DFT results

* SiC in P6_3mc, interstitial Cu at the (3,1) single Shockley stacking fault on the (0001) plane, polytype 4H, Zhdanov numbers along the outward normal of the Si face, net charge +1: PBEsol on rescaled r2SCAN geometries (VASP) (remark: not checked against measurements; uncertain by about 0.005 eV from the potential step across the fault) ΔE_seg, lowest-energy site close to the fault middle, measured from the energetically favoured side of the polar fault, negative when bound 0.010 eV
* Nb in place of one Co atom 0.1 Å below the Co/Si-terminated CoSi(100) surface: BEEF-vdW on rescaled rev-vdW-DF2 geometries (remark: the same calculation in rev-vdW-DF2 missed its lab check on pure metals) E_seg (vs. equivalent site 4.3 Å deep, negative when this site is preferred) -1.46 eV
* Ru in P6_3/mmc, Te solute atom at an Ru lattice site, coherent TB on (10-11),: r2SCAN meta-GGA (remark: not checked against measurements) E_seg at the tighter in-plane site of the fault, negative for binding -0.474 eV
* one substitutional Ti at a first-layer N site on TiN(100), titanium relaxes away from the ideal site: rev-vdW-DF2 (remark: this method missed its lab check on pure metals; magnetic, but relaxed without spin; metastable, as the impurity lies lower away from the site; reference state: run without spin, though it may be magnetic) E_seg (vs. equivalent site 4.3 Å deep, negative when this site is preferred) -4.02 eV
* Sb_Si defect 0.4 Å beneath the Sc-terminated (010) surface of ScSi, b > a > c, Sb off-site after relaxation: rev-vdW-DF2 (remark: this method missed its lab check on pure metals; run without spin, though it may be magnetic; reference state: run without spin, though it may be magnetic) E_seg (vs. equivalent site 5.4 Å deep, negative when this site is preferred) -0.78 eV
* HfN in Fm-3m, Fe substituting for Hf at the cation-centred (111) coherent twin boundary: RPBE on r2SCAN geometries (remark: not checked against measurements; the reference site may not be converged) segregation energy at the site closest to the fault plane (negative = bound) 0.555 eV, E_seg at the most stable site near the fault, negative for binding 0.084 eV
* Hf in place of one N atom in the top plane of the N-terminated ε-TaN(10-11) surface, Hf relaxes off the site: r2SCAN+rVV10 on rescaled rev-vdW-DF2 geometries (remark: the same calculation in rev-vdW-DF2 missed its lab check on pure metals; reference state: metastable, as a structure with a displaced host atom lies over 1 eV lower) E_seg (vs. equivalent site 4.8 Å deep, negative when this site is preferred) -8.22 eV
* W in Im-3m, Mn solute atom at an W lattice site, coherent TB on (112),: r2SCAN meta-GGA (remark: not checked against measurements) segregation energy at the site closest to the fault plane (negative = bound) -0.032 eV, E_seg at the most stable site near the fault, negative for binding -0.254 eV